Simulation summary

AgTlS in Pnma was studied in DFT (PBEsol), where its computed band gap equals 0.29 eV.